Simulation summary

According to DFT-r2SCAN, Mn$_4$Sb$_2$AsP (No. 164) has a net spin moment of 1.58 μB per atom. At the DFT-PBE level, Pr2Fe3CoSi4 (P4mm) shows a formation energy from the elements of -0.53 eV per atom.